Computed values

Formula, Space group, Case, Functional, Remark, Formation energy with Fermi level in mid gap [eV]
ordered In0.125Ga0.875N, No. 8, "gallium-site vanadium, 4b lattice site, (x, y, z) = (0.25, 0.25, 0.5), host decomposition phases as chemical reservoirs", r2SCAN with HSE06 band edges, further charges may be stable, 0.50
rhombohedral LaAlO3, No. 167, "lanthanum antisite on the aluminum site, growth conditions most conducive to defect formation", r2SCAN with HSE06 band edges, -, 5.56
BaAgSF, P4/nmm, "S on F's site, in the growth that favours it most", r2SCAN with HSE06 band edges, -, 1.79
Sr2CaBN3, No. 123, "nitrogen-site oxygen, 1a (0, 0, 0), allowed μi giving the lowest defect ΔHf", r2SCAN with HSE06 band edges, further charges may be stable, -0.11
ferroelectric BaAl2O4, -, "barium-site lanthanum, 2a (0, 0, 0), allowed μi giving the lowest defect ΔHf", r2SCAN with HSE06 band edges, further charges may be stable, -0.83
wurtzite GaN, P63mc, "Eu on Ga's site, in the growth that favours it most", r2SCAN with HSE06 band edges, -, 2.28
sinoite (Si2ON2), -, "oxygen-site sulfur, growth conditions most conducive to defect formation", r2SCAN with HSE06 band edges, -, 0.62
K2Na4Be2O5, No. 136, "sodium-site gadolinium, Wyckoff 4e, fractional coordinates (0, 0, 0.23), defect formation energy minimized over allowed chemical potentials", r2SCAN with HSE06 band edges, further charges may be stable, 0.32